Computed values

With HISS, we obtain for Fe2CoPt(100) surface in I-4m2 (7.2 Å thick) (remark: doubtful) a work function φ of 4.23 eV.